ωB97M-V//ωB97X-D3(BJ) predicts that gaseous AsCl (name: arsenic monochloride) has a As 4p share of the extra electron's orbital in the relaxed anion of 92 %, a Cl 3p share of the extra electron's orbital in the relaxed anion of 6 % and a root-mean-square radius of the extra electron's orbital in the relaxed anion of 1.8 Å.
ωB97M-V//ωB97X-D3(BJ) gives gaseous AsHCl2 (name: dichloroarsine) a As 4p share of the extra electron's orbital in the relaxed anion of 78 %, a Cl 3p share of the extra electron's orbital in the relaxed anion of 21 % and a root-mean-square radius of the extra electron's orbital in the relaxed anion of 1.8 Å.
ωB97M-V//ωB97X-D3(BJ) gives gaseous AsOI (name: iodooxoarsenic) a As 4p share of the extra electron's orbital in the relaxed anion of 68 %, a O 2p share of the extra electron's orbital in the relaxed anion of 24 %, a I 5p share of the extra electron's orbital in the relaxed anion of 5 % and a root-mean-square radius of the extra electron's orbital in the relaxed anion of 1.8 Å.
ωB97M-V//ωB97X-D3(BJ) predicts that gaseous AsMe (name: methylarsenic) has a As 4p share of the extra electron's orbital in the relaxed anion of 95 % and a root-mean-square radius of the extra electron's orbital in the relaxed anion of 1.9 Å.
ωB97M-V//ωB97X-D3(BJ) predicts that gaseous As(SiMe3)Cl2 (name: dichloro(trimethylsilyl)arsine) has a As 4p share of the extra electron's orbital in the relaxed anion of 74 %, a Cl 3p share of the extra electron's orbital in the relaxed anion of 20 % and a root-mean-square radius of the extra electron's orbital in the relaxed anion of 1.9 Å.
ωB97M-V//ωB97X-D3(BJ) gives gaseous As(SiH3) (name: (silyl)arsenic) a As 4p share of the extra electron's orbital in the relaxed anion of 89 %, a H 1s share of the extra electron's orbital in the relaxed anion of 6 % and a root-mean-square radius of the extra electron's orbital in the relaxed anion of 1.8 Å.
ωB97M-V//ωB97X-D3(BJ) predicts that gaseous AsH(OMe) (name: hydrido(methoxo)arsenic) has a As 4p share of the extra electron's orbital in the relaxed anion of 93 % and a root-mean-square radius of the extra electron's orbital in the relaxed anion of 1.8 Å.
ωB97M-V//ωB97X-D3(BJ) gives gaseous As(vinyl) (name: vinylarsenic) a As 4p share of the extra electron's orbital in the relaxed anion of 80 %, a C 2p share of the extra electron's orbital in the relaxed anion of 18 % and a root-mean-square radius of the extra electron's orbital in the relaxed anion of 2.1 Å.
ωB97M-V//ωB97X-D3(BJ) predicts that gaseous As(SH) (name: (sulfanyl)arsenic) has a As 4p share of the extra electron's orbital in the relaxed anion of 94 % and a root-mean-square radius of the extra electron's orbital in the relaxed anion of 1.8 Å.
ωB97M-V//ωB97X-D3(BJ) predicts that gaseous AsCl3 (name: arsenic trichloride) has a As 4p share of the extra electron's orbital in the relaxed anion of 71 %, a Cl 3p share of the extra electron's orbital in the relaxed anion of 27 % and a root-mean-square radius of the extra electron's orbital in the relaxed anion of 1.9 Å.
ωB97M-V//ωB97X-D3(BJ) gives gaseous AsHPh (name: hydrido(phenyl)arsenic) a As 4p share of the extra electron's orbital in the relaxed anion of 82 %, a C 2p share of the extra electron's orbital in the relaxed anion of 17 % and a root-mean-square radius of the extra electron's orbital in the relaxed anion of 2.2 Å.
ωB97M-V//ωB97X-D3(BJ) predicts that gaseous As(OMe)3 (name: trimethoxyarsine) (remark: the ion is at best metastable) has a As 4p share of the extra electron's orbital in the relaxed anion of 71 %, a O 2p share of the extra electron's orbital in the relaxed anion of 24 % and a root-mean-square radius of the extra electron's orbital in the relaxed anion of 1.8 Å.
ωB97M-V//ωB97X-D3(BJ) predicts that gaseous As(OMe) (name: methoxoarsenic) has a As 4p share of the extra electron's orbital in the relaxed anion of 94 % and a root-mean-square radius of the extra electron's orbital in the relaxed anion of 1.9 Å.